When mercury on the tin site (Hg(Sn)) in wurtzite-stannite Ag2HgSnSe4 (in the growth environment that most promotes this defect) is calculated with r2SCAN+rVV10 with HSE06 band edges, the formation energy at the VBM for charge state +1 is 1.32 eV, the formation energy at the VBM for charge state 0 is 1.32 eV and the formation energy at the VBM for charge state -2 is 2.04 eV.

When vanadium replacing antimony in double perovskite Sr2SmSbO6 (in the growth environment that most promotes this defect) is calculated with r2SCAN with HSE06 band edges (remark: further charges may be stable), the formation energy at the VBM for charge state +3 is -0.31 eV, the formation energy at the VBM for charge state +1 is 0.47 eV, the formation energy at the VBM for charge state 0 is 1.53 eV, the formation energy at the VBM for charge state -1 is 4.87 eV and the formation energy at the VBM for charge state -2 is 9.11 eV.

We ran r2SCAN+rVV10 with HSE06 band edges on a magnesium vacancy (V(Mg)) in BaMgBiF in No. 129 (in the growth environment that most promotes this defect) (remark: further charges may be stable) and found that its formation energy at the VBM for charge state 0 is 1.89 eV.

We ran r2SCAN with HSE06 band edges on niobium replacing titanium (Nb(Ti)) in orthorhombic La2TiO5 (in the growth environment that most promotes this defect) and found that its formation energy at the VBM for charge state +1 is -3.60 eV, its formation energy at the VBM for charge state 0 is 0.83 eV and its formation energy at the VBM for charge state -1 is 5.29 eV.

When nitrogen replacing oxygen (N(O)) in HfZr3O8 in No. 1 (Wyckoff site 1a, (x, y, z) = (0.34, 0.36, 0.4), atomic chemical potentials minimizing the defect formation energy) is calculated with r2SCAN with HSE06 band edges (remark: further charges may be stable), the formation energy at the VBM for charge state +1 is 0.50 eV.

When S on O's site in alpha-PbO2-type GeO2 in Pbcn (in the growth that favours it most) is calculated with r2SCAN with HSE06 band edges, the formation energy at the VBM for charge state +3 is -1.07 eV, the formation energy at the VBM for charge state +2 is -0.61 eV and the formation energy at the VBM for charge state +1 is 1.56 eV.

When interstitial indium (In(i)) in bixbyite In2O3 in No. 206 (in the growth environment that most promotes this defect) is calculated with r2SCAN with HSE06 band edges (remark: further charges may be stable), the formation energy at the VBM for charge state +2 is -1.67 eV.

We ran r2SCAN with HSE06 band edges on vanadium replacing magnesium in MgCd7O8 in No. 156 (in the growth environment that most promotes this defect) (remark: further charges may be stable; Its formation energy is below zero at every Fermi level, so either the crystal takes up this defect in bulk, or a competing phase that would limit it isn't listed) and found that its formation energy at the VBM for charge state +3 is -5.55 eV.

When interstitial niobium (Nb(i)) in scheelite LuNbO4 (in the growth environment that most promotes this defect) is calculated with r2SCAN with HSE06 band edges (remark: further charges may be stable), the formation energy at the VBM for charge state +5 is -13.72 eV, the formation energy at the VBM for charge state +4 is -10.59 eV, the formation energy at the VBM for charge state +3 is -7.26 eV, the formation energy at the VBM for charge state +2 is -4.09 eV, the formation energy at the VBM for charge state +1 is -0.60 eV and the formation energy at the VBM for charge state 0 is 3.61 eV.

We ran r2SCAN with HSE06 band edges on manganese replacing titanium (Mn(Ti)) in BaTiO3 in No. 38 (in the growth environment that most promotes this defect) (remark: By its imaginary polar vibration the perfect crystal would distort at 0 K, and these numbers are for the undistorted form) and found that its formation energy at the VBM for charge state +1 is -0.17 eV, its formation energy at the VBM for charge state 0 is 0.65 eV, its formation energy at the VBM for charge state -1 is 3.02 eV and its formation energy at the VBM for charge state -2 is 5.63 eV.

We ran r2SCAN with HSE06 band edges on N on O's site in monoclinic HfO2 in P21/c (site 4e at 0.43 0.17 0.66, in the growth that favours it most) and found that its formation energy at the VBM for charge state +3 is -1.96 eV, its formation energy at the VBM for charge state +2 is -0.86 eV, its formation energy at the VBM for charge state 0 is 2.42 eV and its formation energy at the VBM for charge state -1 is 4.52 eV.

When indium on the aluminum site (In(Al)) in InAlN2 in No. 122 (reservoirs: phases into which the host would decompose) is calculated with r2SCAN with HSE06 band edges, the formation energy at the VBM for charge state +1 is 0.57 eV and the formation energy at the VBM for charge state 0 is 0.35 eV.